formula  system  theory  remark  result
α-cristobalite SiO2(101) surface with a single-silanol density of 4.9 nm⁻²  reaction O-Zr(MeCp)2(OMe)* + O3 → O-Zr(MeCp)(OMe)(MeCpO3)* (oxidant's insertion; following O-H* + Zr(MeCp)2Me(OMe) → O-Zr(MeCp)2(OMe)* + CH4; the grafted Zr is bonded to one O of the surface), 1.63 nm² surface cell  rev-vdW-DF2//r²SCAN+rVV10  not checked against measurements; one determinant describes ozone poorly  transition-state energy relative to the adsorbed state 0.10 eV; apparent activation energy (TS relative to the separated reactants) -0.55 eV; Ea,rev (largest minimum-to-saddle rise) 0.33 eV; effective energy barrier (largest climb from any state to any later state on the path) 0.10 eV
β-Si3N4(0001) surface with 6.0 F atoms and 6.0 NH groups per nm²  etch step (*N)SiF3 + HCl(g) → *NH + SiClF3(g) (HCl breaking the last Si-N back bond; once the site has reacted with 2 HF), 1.50 nm² surface cell  rev-vdW-DF2//r²SCAN+rVV10  r2SCAN+rVV10 missed its lab check on barriers  intrinsic activation barrier (referenced to the adsorbed reactants) 1.25 eV; E(TS) − E(separated reactants) 0.99 eV; backward barrier from the surface-bound products 1.56 eV
Ge(100)-(2×1), with one H on each dimer atom  etch step (*Ge)2(*GeH)Ge(CH3) + HF(g) → (*Ge)2GeF(CH3) + *GeH2 (HF breaking the Ge-Ge dimer bond), 1.28 nm² cell  RPBE//r²SCAN+rVV10  r2SCAN+rVV10 missed its lab check on barriers  intrinsic activation barrier (referenced to the adsorbed reactants) 1.43 eV; E(TS) − E(separated reactants) 1.43 eV; Ea,rev 1.32 eV
hydroxylated α-Al2O3(0001) with 15.3 bridging OH per nm²  reaction O-Zr(NEtMe)3* + H2O → O-Zr(NEtMe)2(OH)* + HNEtMe (co-reactant's ligand exchange; following O-H* + Zr(NEtMe)4 → O-Zr(NEtMe)3* + HNEtMe; the grafted Zr is bonded to one O and two OH of the surface), 1.37 nm² supercell  rev-vdW-DF2//r²SCAN+rVV10  r2SCAN+rVV10 missed its lab check on barriers; a lower path may exist; the saddle covers only part of the step  transition-state energy above the adsorbed reactants 0.47 eV; ΔE‡ relative to separated reactants -0.15 eV; backward activation energy from the adsorbed product complex 0.50 eV
OH/H-terminated Si0.5Ge0.5(100) (OH on Si and H on Ge in each dimer, alternating sides of the row)  etch step (*Ge)2(*GeH)Si(OH) + HF(g) + H2O(g) → (*Ge)2SiF(OH) + *GeH2 + H2O(g) (HF breaking the Si-Ge dimer bond, with H2O as the proton's relay), site: Si, initial bonds: O 1.66 Å, Ge 2.39 Å, Ge 2.39 Å, Ge 2.46 Å, bond broken: 2.46 Å, cell area: 1.22 nm²  r²SCAN+rVV10  this method missed its lab check on barriers; one random arrangement of the alloy  intrinsic activation barrier (referenced to the adsorbed reactants) 0.82 eV; E(TS) − E(separated reactants) -0.48 eV; reverse barrier from an intermediate 1.56 eV; ΔE_overall (maximum of later-state minus earlier-state energy, incl. desorption) 0.82 eV
hydroxylated monoclinic-phase HfO2 (-111), OH site density 2.3 per nm² terminal plus 2.3 per nm² bridging  reaction O-Si(OEt)3* + H2O → O-Si(OH)(OEt)2* + EtOH (co-reactant's ligand exchange; following O-H* + Si(OEt)4 → O-Si(OEt)3* + EtOH; the grafted Si is bonded to two O of the surface), 1.31 nm² surface cell  HSE06-D3(BJ)//r²SCAN+rVV10  r2SCAN+rVV10 missed its lab check on barriers; a higher saddle may lie on the way; the barrier may be largely the molecule's release from another site  transition-state energy relative to the adsorbed state 1.81 eV; apparent activation energy (TS relative to the separated reactants) 0.52 eV
H-Si(111) surface  reaction GeH3SiH3(g) + H* → GeH3* + SiH4(g) (exchange with a surface group; the molecule's Ge atom gives one of its own H atoms to the leaving group, and takes the surface's) at a surface Si atom, 1.15 nm² supercell  RPBE//r²SCAN+rVV10  not checked against measurements  transition-state energy above the adsorbed reactants 1.52 eV; ΔE‡ relative to separated reactants 1.65 eV; backward activation energy from the adsorbed product complex 1.61 eV; effective activation barrier E_eff (maximum height of any state above any preceding state, desorption included) 1.65 eV
(0001) surface of GaN with an F : top-Ga ratio of 3 : 4  etch step *GaF2 + HF(g) → *GaF2-F + H (on 1 N) (HF splitting its H-F bond), 1.05 nm² surface cell  r²SCAN+rVV10  not checked against measurements; the polar slab has an unscreened field  ΔE‡ relative to the adsorbed state 1.45 eV; energy of the transition state relative to the isolated reactants 0.16 eV